Formula; Space group; Case; Theory; Remark; Result
Si (elemental silicon); -; Au_Si–S_Si center, lowest formation energy configuration for each q; DFT-r2SCAN; the spin is unsure; "charge-state +1 relaxation volume, Fermi level pinned to the valence band edge 3.3 Å^3; ΔV_rel (q = +1, EF = EC) 0.5 Å^3; dE_f/dε_∥ ((001) biaxial strain, tension positive, charge state +1, EF = E_VBM) -26 meV/%; lowest slope of formation energy vs. tensile strain among defect orientations, uniaxial stress along [110], charge +1, Fermi level at the valence band maximum -41 meV/%; max ∂E_form/∂ε for [110] uniaxial stress, tension positive, maximum taken over orientations, charge state q = +1, εF = VBM 17 meV/%"
wurtzite AlN; P63mc; Li on Al's site next to Si on Al's site, charge 0, C1 symmetry, atom: the defect's Li, with 4 N as neighbours; DFT-r2SCAN; -; "largest principal self-force constant with all other atoms frozen 6.98 eV/Å²; on-site force constant along the intermediate principal axis (all other atoms fixed) 6.24 eV/Å²; smallest eigenvalue of the on-site force-constant matrix with all other atoms held fixed 3.13 eV/Å²"
amorphous phase of In-Ga-Zn-O with 1:1:2 cation stoichiometry; -; "In atom (with a share of the trapped electrons; neighbours O at 2.15, 2.24, 2.32 and 2.33 Å; nearest metal Zn at 2.67 Å; 1.89 Å from the defect) at an O vacancy with one H 3.7 Å away (charge -1; as H on metal; the missing O was bonded to 2 Ga and 1 Zn; the metals nearest to the vacant site are Zn at 1.4 Å, In at 1.9 Å, Zn at 2.3 Å, Ga at 3.0 Å and Zn at 3.3 Å)"; HSE06 on r2SCAN geometries; "such values missed their lab check, which had only other elements; a learned potential made the glass; metals trap two of the electrons, and in HSE06 such forms are almost never as stable as charge +1"; "¹¹⁵In quadrupolar coupling constant C_Q -444 MHz; asymmetry parameter of the nuclear quadrupole interaction 0.39"
CaO (100) surface, no adsorbates; -; reaction CaCl2(py)* + 2 H* (on O) → Ca vacancy holding 2 H + CaCl2(py)(g) (py = pyridine) at a top Ca atom (originally bonded to 5 O), surface unit cell of 1.37 nm²; HSE06-D3(BJ)//r2SCAN+rVV10; "not checked against measurements; a state may be metastable"; desorption energy (E_des) of the etch product 4.70 eV
bare Cu2O(111); -; "Cl atom (in Cl4Si2; bonded to Si; one of 3 alike) of reacted Si2Cl6 (split into Cl4Si2 (on Cu and O) and 2 × Cl (on Cu)), coverage 0.81 per nm²"; r2SCAN+rVV10; "another termination may be more stable; the surface is metastable, as it has a lower form; other products may be lower"; "r(Cl-Si) 2.02 Å; height h above the top non-H atom of the adsorbate-free slab 3.1 Å"
a-In-Zn-O (cation ratio In:Zn = 2:1); -; "In atom (bonded to 5 O; 3.92 Å from the defect) at an O vacancy (charge +2; the missing O was bonded to 3 In; nearest metals In at 2.0 Å, In at 2.0 Å, In at 2.2 Å, In at 3.4 Å and In at 3.4 Å)"; LAK on r2SCAN geometries; "such values missed their lab check, which had only other elements; a learned potential made the glass"; ¹¹⁵In quadrupolar coupling constant C_Q 207 MHz
single Ag atom on suspended pristine single-layer 1H-MoS2, 2% biaxial tension applied; -; -; HSE06+rVV10 on r2SCAN+rVV10 geometries; not checked against measurements; activation energy for penetration of the sheet from its lowest-energy site 4.39 eV
fluorinated (-111)-oriented slab of monoclinic ZrO2 with 18.0 × 10¹⁴ fluorine atoms per cm²; -; ligand transfer F* + In(CH3)3 → CH3* + InF(CH3)2, which hands CH3 to a top Zr atom (originally bonded to 5 F and 3 O), surface unit cell of 1.33 nm²; r2SCAN+rVV10; "not checked against measurements; the starting site has a lower form; the surface is metastable, as it has a lower form"; "energy of the lowest-energy bound state located relative to the separated reactants -1.43 eV; ΔE from the most strongly bound state found to the isolated products 2.42 eV"
gaseous CoCp(CO)(CNMe)⁺; -; doublet, cation of: carbonyl(cyclopentadienyl)(methyl isocyanide)cobalt; ωB97X-D3(BJ); -; "Hirshfeld charge of the cobalt atom 0.18 e; cyclopentadienyl Hirshfeld charge q(Cp) 0.32 e; Hirshfeld fragment charge of CO 0.16 e; HPA charge on the MeNC ligand 0.34 e; unpaired spin population on cobalt from Hirshfeld analysis 0.97; integrated spin density on the cyclopentadienyl moiety (Hirshfeld partitioning) 0.02"
aqueous reaction SiF3-N(SiH3)2 + OH⁻ (Si–N scission, SiN_x cluster model); -; 4 additional explicit H₂O, etchant at 1 mol L⁻¹, associative reaction path; ωB97M-V/SMD//B3LYP-D4; "this method missed its lab check; a structure keeps a stray imaginary mode"; ΔG of the first intermediate (adduct) vs. separated reactants at 25 °C -0.5 kJ/mol
zinc-blende GaSb; F-43m; vacancy of Ga, in its lowest form at each charge; DFT-HSE06; "the spin is unsure; not checked against measurements"; "Fermi level above EV at which the stable charge state changes between -1 and -2, for a hydrostatic volume change of -1.5% 0.253 eV; Fermi level above EV at which the stable charge state changes between -1 and -2, for a hydrostatic volume change of +1.5% 0.250 eV; ε(-1/-2) − E_VBM at -2% (001) biaxial strain, lowest-energy orientation 0.248 eV; ε(-1/-2) − E_VBM at +2% (001) biaxial strain, lowest-energy orientation 0.122 eV; defect level E(-1/-2) − Ev in the most stable orientation, uniaxially stressed along [110] to -1% strain 0.171 eV; defect level E(-1/-2) − Ev in the most stable orientation, uniaxially stressed along [110] to +1% strain 0.239 eV"
β-Si3N4(0001) surface terminated with 6.0 NH2 and 6.0 NH per nm²; -; band of the Si-N stretch of NH2 bonded to Hf and Si (3 modes per cell) at the reacting site after the step N-H* + HfI4 → N-HfI3* + HI, 1.5 nm² supercell; rev-vdW-DF2; "such values missed their lab check in r2SCAN+rVV10; the product may have lower forms"; intensity-weighted band center in the harmonic approximation 788 cm-1
ordered Hf0.5Zr0.5O2; Pc; La_Hf–W_Hf center, polar orthorhombic phase, Hf and Zr in alternate (001) planes, charge -2, spin 3/2, about C1 symmetry, nucleus: O with 1 Hf at 2.01 Å and 2 Zr at 2.02 to 2.15 Å, 2.91 Å from the atom with the most spin; r2SCAN on HSE06 geometries; -; "quadrupolar coupling constant χ of oxygen-17 -0.97 MHz; Voronoi atomic spin population ρ 0.027 electrons"
migration of oxygen in the plane of the coincidence interface between Al(111) and the Ti-terminated (111) face of TiN; -; domain-matched at 13:12 surface unit cells, 16.1° twist, TiN carrying strains of -1.7% and -1.7%; DFT-PBEsol; "the same calculation in r2SCAN missed its lab check; an idealized interface"; "barrier to interstitial diffusion of O along [-101] 0.95 eV; barrier to interstitial diffusion of O along [1-21] 0.95 eV"
ordered Mg0.5Zn0.5Se; P-4m2; point defect H_Se, ordered alloy, chemical potentials referenced to the elemental phases; rev-vdW-DF2 with HSE06 band edges; not checked against measurements; "defect formation enthalpy with the Fermi energy at midgap 2.54 eV; stable charge state q at midgap EF 1 e"
adsorbed manganese cluster of 6 atoms on clean TaC(100); -; lowest in energy among the heaped or upright isomers; r2SCAN+rVV10; -; "min. d(Mn–Mn), intracluster 2.59 Å; minimum distance to surface C atoms 1.97 Å; Σq_Bader over the cluster atoms 1.46 e; Σm_Hirshfeld over the cluster atoms (spin only) 0.1 Bohr magnetons; adhesion energy relative to the free cluster frozen in its supported geometry (positive = bound) 11.40 eV"
polar orthorhombic hafnium(IV) oxide; Pca2_1; Mg_Hf–Ta_Hf center, charge -2, spin 1/2, about C1 symmetry, nucleus: Ta with 7 O at 1.94 to 2.40 Å, part of the defect and with the most spin; DD-PBE0 on HSE06 geometries; "transition-metal guests' couplings missed their lab check; the electron may be partly the host's own; the orbital term is left out, and may be large; the isotropic part lacks core polarization"; axial component b of the ¹⁸¹Ta hyperfine tensor (A∥ = A_iso + 2b) -72.2 MHz
clean (110) facet of RuO2; -; ordered monolayer of the amine C6H7N (R-NH2 → RNH2*, R = phenyl), molecules packed at 3.4 per nm², 2 to a cell; BEEF-vdW on rev-vdW-DF2 geometries; "not checked against measurements; r2SCAN+rVV10's magnetism here may be an artefact"; φ (uncoated substrate) 5.79 eV
InAlP2; P-4m2; interstitial Mn, with the pure elements as reservoirs; DFT-HSE06; "a lower state may be missing; a hybrid suits this metal reservoir poorly; not checked against measurements"; "defect formation enthalpy with the Fermi energy at midgap 0.78 eV; stable charge state q at midgap EF 2 e; E_form at the VBM (q = +2) -1.49 eV; E_form at the VBM (q = +1) 0.06 eV; E_form at the VBM (q = 0) 2.21 eV"
near-interface H interstitial in HfSiO4/Si(001); -; 0.1 Å into the amorphous HfSiO4 from interface 2, the lower (001) face of Si against HfSiO4, bonded to 2 Si at charge +1, bonded to 1 Si at charge -1; DFT-r2SCAN; "one site in one model; the same calculation in HSE06 missed its lab check"; effective correlation energy U_eff at charge state 0 -0.04 eV
a 3-atom Fe cluster on α-cristobalite SiO2(101) with 2.4 OSiMe3 and 2.4 OH per nm²; -; -; r2SCAN+rVV10; "this method missed its lab check; reactions weren't searched for, so a lower one may exist"; energy of the surface-bond-breaking configuration relative to the lowest-energy intact configuration -2.41 eV
a C dangling bond (backed by three Si, a C adatom over a second-layer C) with B in place of the C near the interface of SiO2 on the polar faces of 4H-SiC; -; 0.4 Å into the amorphous SiO2 from interface 1, the Si face, (0001), of 4H-SiC against SiO2; DFT-HSE06; one site in one model; "total spin magnetic moment (q = +2) 0.00 Bohr magnetons; d(B–O), shortest bond of the B atom, q = +2 1.427 Å; IAO atomic charge of B for the defect in charge state +2 0.00 e"
free-standing (001) slab of monoclinic (P21/c) ZrO2 with 6 cation layers; -; p(2×1), clean surfaces, 1 Sn on Zr sites per 54 Å², dopants in the top cation layer; r2SCAN+rVV10; not checked against measurements; "mean bond-vector displacement upon doping in cation plane 1 from the face nearest the dopants 0.07 Å; mean bond-vector displacement upon doping in cation plane 2 from the face nearest the dopants 0.05 Å; mean bond-vector displacement upon doping in cation plane 3 from the face nearest the dopants 0.02 Å; mean bond-vector displacement upon doping in cation plane 4 from the face nearest the dopants 0.01 Å; mean bond-vector displacement upon doping in cation plane 5 from the face nearest the dopants 0.01 Å; mean bond-vector displacement upon doping in cation plane 6 from the face nearest the dopants 0.00 Å"
the reaction Co(iPr-dad)2* → Co(CH3CH(CH3)NCHCNCH(CH3)CH3)(iPr-dad)* + H* on Co/Si-terminated CoSi(100) precovered with 10.2 H per nm²; -; 1.56 nm² cell, iPr-dad: 1,4-diisopropyl-1,4-diazabutadiene; harmonic transition-state theory on rev-vdW-DF2; "this method missed its lab check on clean surfaces' barriers; may be too fast, as any rise to the separated fragments isn't counted"; "log10(kf/s⁻¹) at 200 °C -2.6; log10(kf/s⁻¹) at 300 °C 0.0; log10(kf/s⁻¹) at 400 °C 1.9"